Relaxed structures from a DFT study of an O vacancy near the interface of orthorhombic HfO2(100) on amorphous SiO2

They can include metastable forms and reference structures, such as a clean host or a free molecule. Learned potentials proposed many of the starting structures, and made any amorphous part.

A periodic cell (Hf100O347Si74, charge -1, net moment 1 μB), relaxed in HSE06:
521
Lattice="11.312 11.2991 0 -11.2096 11.2991 0 0 0 25.829" pbc="T T T"
O -1.62 7.965 0.006
O -0.101 10.216 0.031
O -1.563 19.268 0.023
O -0.041 21.51 0.043
O -4.501 12.378 0.139
O 2.875 6.003 0.166
O -6.321 7.636 0.223
O 4.94 7.63 0.223
O 6.762 12.366 0.153
O 2.927 17.307 0.152
O 0.339 6.762 0.319
O -4.024 8.846 0.264
O 7.239 8.838 0.266
O -1.94 13.209 0.3
O 9.321 13.202 0.291
O 0.399 18.066 0.329
O -8.814 10.919 0.391
O 2.44 10.91 0.384
O 4.917 15.444 0.422
O -6.337 15.452 0.41
Hf -8.819 13.132 0.947
Hf -2.192 4.112 0.955
Hf 1.088 4.958 0.965
Hf 2.44 13.13 0.955
Hf -2.133 15.415 0.96
Hf 1.146 16.262 0.981
Hf -7.717 9.295 1.101
Hf 3.544 9.288 1.089
Hf -0.015 8.569 1.188
Hf 0.036 19.866 1.207
Hf 4.622 5.867 1.302
Hf -4.46 10.688 1.256
Hf 6.803 10.674 1.268
Hf -5.336 14.097 1.349
Hf 4.662 17.168 1.296
Hf -3.075 7.374 1.4
Hf -0.792 11.904 1.436
Hf 10.468 11.902 1.435
Hf 5.922 14.087 1.357
Hf -3.017 18.673 1.414
O -2.509 10.705 1.741
O -0.403 3.696 1.846
O 8.754 10.704 1.751
O -6.995 12.91 1.784
O 4.264 12.902 1.789
O -4.712 6.182 1.876
O 1.85 8.422 1.885
O -0.346 14.998 1.852
O -4.654 17.487 1.887
O 1.902 19.724 1.899
O 0.936 1.088 2.445
O 2.002 3.388 2.426
O 5.303 10.049 2.399
O -5.951 10.052 2.399
O 0.986 12.385 2.446
O -3.547 14.62 2.413
O 7.711 14.617 2.419
O 2.059 14.681 2.438
O -1.382 7.899 2.547
O -2.415 5.586 2.57
O 3.191 5.561 2.648
O -7.118 7.868 2.644
O 4.147 7.87 2.644
O -2.359 16.883 2.585
O 3.236 16.855 2.646
O -1.329 19.194 2.567
O -0.272 10.185 2.662
O -4.752 12.317 2.701
O 6.503 12.309 2.724
O -0.223 21.487 2.676
O 0.708 6.117 2.937
O 0.758 17.409 2.95
O -3.79 8.629 2.981
O 7.472 8.649 2.981
O -8.246 10.681 3.017
O 3.011 10.68 3.021
O -5.928 15.314 3.015
O 5.332 15.302 3.025
O -1.502 1.62 3.107
O -1.447 12.917 3.115
Hf 0.248 2.835 3.608
Hf -4.237 5.093 3.644
Hf 2.408 7.292 3.607
Hf -6.615 11.816 3.599
Hf 4.632 11.811 3.606
Hf 0.304 14.135 3.62
Hf 2.458 18.588 3.619
Hf 9.236 9.649 3.718
Hf -2.03 9.65 3.703
Hf -4.172 16.386 3.66
Hf 3.408 4.058 4.006
Hf -1.009 6.272 4.011
Hf -5.635 8.549 3.961
Hf 5.63 8.553 3.963
Hf -10 10.831 3.976
Hf 1.253 10.833 3.977
Hf -3.301 13.103 4.006
Hf 7.962 13.103 4.019
Hf 3.464 15.35 4.017
Hf -0.954 17.55 4.043
O -0.973 4.218 4.513
O -5.471 6.492 4.472
O 5.811 6.501 4.482
O 1.255 8.747 4.493
O -3.211 11.05 4.498
O 8.066 11.054 4.528
O -7.731 13.267 4.453
O 3.53 13.262 4.471
O -0.919 15.494 4.538
O 1.299 20.051 4.501
O 0.503 1.28 5.008
O -1.742 8.067 5.039
O -6.226 10.313 5.009
O 5.04 10.313 5.013
O 0.56 12.58 5.012
O -3.943 14.836 5.035
O 7.314 14.852 5.048
O -1.684 19.361 5.05
O 2.732 5.805 5.104
O 2.794 17.098 5.108
O 1.66 3.536 5.203
O -2.837 5.804 5.197
O -7.344 8.05 5.241
O 3.93 8.047 5.238
O -0.587 10.316 5.218
O 1.718 14.836 5.216
O -2.773 17.082 5.229
O -0.541 21.63 5.249
O -5.088 12.588 5.258
O 6.203 12.589 5.309
O 0.164 6.501 5.71
O -4.365 8.777 5.67
O 6.925 8.789 5.676
O -8.807 11.05 5.708
O 2.437 11.046 5.721
O 9.173 13.323 5.749
O 4.701 15.549 5.716
O -6.564 15.559 5.699
O 0.239 17.813 5.718
O -2.121 13.279 5.787
Hf 0.068 8.583 6.246
Hf -4.459 10.852 6.247
Hf -2.209 4.072 6.281
Hf 4.55 6.322 6.267
Hf 6.816 10.846 6.269
Hf -8.925 13.09 6.259
Hf 2.309 13.099 6.286
Hf 4.598 17.623 6.267
Hf 0.124 19.891 6.258
Hf -2.138 15.31 6.358
Hf 1.348 5.113 6.645
Hf -3.189 7.406 6.592
Hf -7.628 9.646 6.609
Hf 3.62 9.636 6.598
Hf -0.922 11.878 6.588
Hf 10.362 11.926 6.596
Hf -5.405 14.157 6.622
Hf -3.129 18.681 6.588
Hf 5.864 14.164 6.659
Hf 1.42 16.412 6.669
O -4.874 6.202 7.104
O 1.917 8.489 7.106
O -2.631 10.703 7.082
O -4.817 17.51 7.111
O 1.962 19.845 7.131
O -0.376 3.962 7.154
O 8.63 10.8 7.162
O -7.11 13.032 7.175
O 4.144 13.034 7.177
O -0.286 15.284 7.161
O 0.816 1.139 7.568
O -1.405 7.92 7.617
O -5.87 10.204 7.637
O 5.376 10.202 7.632
O 0.804 12.457 7.587
O -1.358 19.238 7.625
O 3.133 5.643 7.668
O -3.688 14.731 7.662
O 7.644 14.722 7.7
O 3.197 16.942 7.684
O -2.532 5.661 7.814
O 4.258 7.945 7.84
O -7.002 7.95 7.84
O -0.23 10.13 7.761
O -2.459 16.949 7.848
O -0.219 21.477 7.798
O 1.973 3.379 7.899
O -4.693 12.439 7.874
O 6.535 12.45 7.948
O 2.005 14.669 7.927
O 0.756 6.238 8.332
O -3.767 8.524 8.326
O 7.497 8.542 8.323
O 3.042 10.789 8.349
O 0.823 17.589 8.318
O -1.531 1.742 8.413
O -8.187 10.795 8.358
O -5.997 15.245 8.397
O 5.273 15.232 8.421
Hf -2.064 9.746 8.838
Hf 0.172 2.877 8.918
Hf -4.364 5.195 8.89
Hf 2.487 7.402 8.85
Hf 9.189 9.711 8.857
Hf 4.756 11.933 8.927
Hf -6.451 11.953 8.928
Hf 0.077 14.152 8.913
Hf -4.295 16.476 8.89
Hf 2.549 18.71 8.865
Hf -10.034 10.791 9.122
Hf 1.194 10.808 9.127
Hf -1.109 6.409 9.155
Hf -3.196 13.199 9.223
Hf -1.022 17.734 9.181
Hf 3.407 4.022 9.319
Hf -5.578 8.678 9.279
Hf 5.681 8.668 9.271
Hf 7.938 13.219 9.326
Hf 3.427 15.307 9.346
O 1.216 8.743 9.633
O 1.265 20.05 9.647
O -5.593 6.583 9.674
O 5.684 6.578 9.668
O -0.994 4.335 9.806
O -3.095 11.181 9.902
O 8.234 11.221 9.945
O -0.772 15.753 9.901
O 3.572 13.238 9.97
O -7.688 13.256 9.962
O 0.643 1.231 10.07
O 0.664 12.538 10.105
O 2.722 5.818 10.228
O -1.704 8.153 10.202
O -6.128 10.445 10.227
O 5.132 10.432 10.224
O 2.761 17.121 10.231
O -1.652 19.464 10.221
O -0.588 10.337 10.324
O -0.544 21.663 10.329
O -2.888 5.958 10.368
O -3.911 14.997 10.383
O 7.321 15.004 10.386
O -2.813 17.258 10.367
O -7.394 8.177 10.52
O 3.873 8.168 10.508
O 1.593 3.538 10.588
O -5.045 12.77 10.553
O 6.206 12.754 10.596
O 1.726 14.825 10.69
O -0.004 6.546 10.985
O -4.302 8.925 10.956
O 6.963 8.922 10.951
O -1.965 13.516 10.966
O -6.567 15.599 11.012
O 4.69 15.599 11.036
O 0.084 17.916 11.012
O -2.159 2.209 11.128
O -9.016 10.821 11.092
O 2.25 10.824 11.091
Hf 4.452 6.382 11.407
Hf 0.122 8.632 11.398
Hf -2.184 15.565 11.427
Hf 4.484 17.685 11.419
Hf 0.194 19.973 11.426
Hf -2.257 4.268 11.462
Hf -9.04 12.853 11.472
Hf 2.216 12.875 11.493
Hf 6.698 10.931 11.637
Hf -4.531 10.959 11.604
Hf -1.197 11.738 11.624
Hf 9.982 11.718 11.649
Hf 1.231 5.261 11.812
Hf -3.063 7.544 11.807
Hf 1.25 16.552 11.823
Hf -2.998 18.839 11.817
Hf -5.299 14.342 12.028
O -4.903 6.345 12.134
Hf 5.933 14.347 12.08
O -4.837 17.628 12.124
Hf 3.333 9.476 12.249
O 1.815 8.208 12.263
Hf -7.906 9.503 12.288
O 1.873 19.563 12.306
O -0.445 3.988 12.479
O -2.796 11.143 12.518
O -0.412 15.27 12.525
O 0.28 1.488 12.569
O 8.423 11.055 12.563
O 0.346 12.783 12.621
O 3.01 5.785 12.788
O 3.031 17.103 12.793
O -1.394 8.164 12.852
O -0.29 10.284 12.89
O -7.741 12.274 12.913
O 3.509 12.316 12.939
O -2.436 17.084 12.934
O -1.339 19.48 12.862
O -0.264 21.618 12.917
O -2.501 5.79 12.952
O -6.067 10.358 13.045
O 5.153 10.361 13.038
O -6.658 7.717 13.146
O 4.615 7.699 13.136
O -5.124 12.572 13.062
O 6.122 12.565 13.097
O 1.902 3.268 13.212
O -3.72 15.068 13.164
O 7.501 15.094 13.193
O 1.933 14.578 13.293
Si 0.289 2.874 13.37
Si 0.33 14.171 13.427
Si -5.174 7.21 13.545
Si 6.094 7.18 13.54
O -3.979 8.241 13.527
O 7.279 8.223 13.531
O -6.668 14.696 13.523
O 4.582 14.721 13.567
O 0.81 5.827 13.741
Si -6.41 11.814 13.726
Si 4.823 11.812 13.744
O 0.84 17.139 13.756
Si -0.934 9.258 13.979
Si -0.904 20.577 13.994
Si -3.464 5.143 14.108
O 2.728 9.839 14.133
Si -3.388 16.417 14.086
O -8.519 9.865 14.175
Si 3.174 3.492 14.325
Si 2.29 6.099 14.276
Si 2.319 17.423 14.286
Si 3.214 14.817 14.374
O -4.796 5.99 14.589
O -4.731 17.25 14.572
O -0.246 2.688 14.832
O 0.331 8.7 14.797
O 0.368 20.039 14.814
O -0.24 13.963 14.875
O 2.903 4.863 15.127
Si 1.908 8.897 15.13
O -2.054 9.602 15.098
O 9.171 9.604 15.102
O 2.559 7.411 15.15
O 2.95 16.202 15.151
O 2.582 18.735 15.165
Si 1.945 20.227 15.155
O -6.433 11.986 15.355
O 4.804 11.973 15.374
O -8.361 13.63 15.414
O -2.504 16.271 15.429
O -2.582 4.977 15.45
O 2.911 13.664 15.477
O -10.83 11.6 15.951
O 0.437 11.591 15.977
Si -0.217 1.777 16.16
Si -0.201 13.046 16.198
Si -7.122 13.123 16.311
Si 4.158 13.126 16.341
O -1.769 7.344 16.409
O -1.724 18.65 16.408
O 5.112 14.445 16.51
O -6.198 14.463 16.482
Si -2.045 8.935 16.588
O -1.749 12.83 16.612
O 9.543 12.889 16.567
Si -2.028 20.236 16.591
Si -1.874 5.762 16.686
O 1.842 9.501 16.652
Si -1.827 17.064 16.676
O 1.856 20.825 16.685
O -0.477 5.013 17.019
O -0.437 16.314 17.043
Si 0.614 10.436 17.122
Si 0.615 21.763 17.121
O -3.762 14.387 17.247
O 0.572 2.641 17.274
O 0.574 13.915 17.318
O 7.538 14.379 17.303
O 7.758 9.138 17.395
O -3.465 9.15 17.396
O -0.795 9.637 17.367
O -0.793 20.965 17.367
Si -5.219 14.897 17.686
Si 6.079 14.887 17.723
O -7.547 12.691 17.823
Si -2.584 13.476 17.827
Si 8.739 13.471 17.831
O 3.741 12.691 17.852
O -2.631 16.873 18.048
Si -0.194 3.814 18.082
O -2.646 5.564 18.077
Si -0.189 15.105 18.105
O -5.163 16.468 18.096
O 6.131 16.462 18.121
O 0.979 11.234 18.485
O -10.404 11.311 18.476
O -1.536 3.094 18.675
O 8.127 12.241 18.66
O -3.256 12.294 18.684
O -1.555 14.41 18.669
Si -4.179 8.908 18.858
Si 7.044 8.904 18.859
Si -3.937 5.807 18.976
O -5.69 14.073 18.99
O 5.603 14.064 19.027
Si -3.917 17.106 18.952
O -5.792 9.05 19.148
O 5.432 9.052 19.157
O 0.687 4.331 19.303
O -3.948 7.377 19.263
O 7.271 7.372 19.262
Si -6.984 13.16 19.289
Si 4.304 13.154 19.316
O 0.687 15.6 19.34
O 1.262 6.901 19.674
O 1.326 18.163 19.663
O -3.461 9.938 19.877
O 7.763 9.93 19.88
Si 0.336 10.931 19.933
O -1.205 11.299 19.912
Si -2.786 11.398 19.936
Si 0.382 22.209 19.948
Si 8.473 11.369 19.966
O 0.624 20.634 20.009
O 0.5 9.354 20.114
O 10.042 11.2 20.111
O 4.769 11.85 20.119
O -6.516 11.858 20.097
Si 1.17 5.431 20.346
O -7.942 13.966 20.337
O -3.811 5.065 20.398
O -8.171 8.684 20.378
O 3.055 8.73 20.392
O 3.344 13.96 20.362
O -3.778 16.354 20.367
Si 1.195 16.709 20.361
Si 1.604 19.499 20.534
Si 1.526 8.226 20.569
Si -6.567 8.776 20.57
Si 4.663 8.783 20.583
O 2.644 5.106 20.884
O 2.661 16.375 20.912
O -10.194 11.718 21.117
O 1.005 11.768 21.123
O 7.996 12.192 21.244
O -6.135 15.617 21.201
O 5.116 15.667 21.198
O -6.053 7.439 21.324
O 5.164 7.434 21.327
O -3.174 12.166 21.277
Si 3.552 3.894 21.395
Si 3.61 15.195 21.414
O 0.198 5.496 21.644
O -6.203 9.922 21.657
O 5.044 9.915 21.681
Si -6.522 11.492 21.676
Si 4.723 11.484 21.698
Si -4.632 15.909 21.658
Si 6.621 15.924 21.675
O 0.22 16.814 21.653
O 1.073 7.911 22.093
O 1.105 19.231 22.056
O -3.958 14.562 22.216
O 7.257 14.564 22.243
O 3.29 11.746 22.328
O -7.935 11.754 22.352
Si -3.95 12.97 22.402
Si 7.268 12.971 22.415
Si -9.511 11.949 22.545
Si 1.722 11.972 22.54
O -5.446 12.376 22.492
O 5.776 12.37 22.541
O -4.765 5.774 22.815
Si 0.457 6.591 22.818
O -4.716 17.068 22.788
Si 0.498 17.92 22.811
Si -5.797 7.026 22.871
Si 5.454 7.013 22.867
O 3.332 3.66 22.987
O 3.415 14.954 23.008
O 1.373 2.119 23.138
O 1.427 13.444 23.143
O 4.086 6.669 23.634
O 1.23 10.888 23.647
O 4.135 17.996 23.624
O -0.906 6.735 23.662
O -5.095 8.225 23.727
O 6.162 8.207 23.726
O -10.007 10.868 23.654
O -0.854 18.061 23.674
O 1.618 6.192 23.848
O -3.121 12.716 23.769
O 8.124 12.707 23.765
O 1.669 17.527 23.831
Si 2.491 2.841 24.11
Si 2.552 14.144 24.123
Si 2.826 6.938 24.649
Si 2.876 18.256 24.645
O -7.908 13.038 24.942
O 3.348 13.027 24.947
O 2.661 8.465 25.142
Si -5.399 8.675 25.231
Si 5.866 8.665 25.23
Si -10.113 11.055 25.239
Si 1.141 11.062 25.234
O 2.712 19.778 25.152
Si -1.118 6.421 25.255
Si -3.306 13.225 25.262
Si 7.95 13.214 25.262
Si -1.058 17.727 25.264
O 1.86 3.568 25.474
O -0.629 4.78 25.515
O 1.923 14.87 25.488
O -0.568 16.086 25.52
O -6.067 10.097 25.621
O 5.197 10.087 25.618
O -3.795 14.722 25.616
O 7.458 14.71 25.619
O 0.58 1.22 25.751
O -2.665 5.879 25.8
O 0.629 12.524 25.756
O -2.605 17.183 25.811
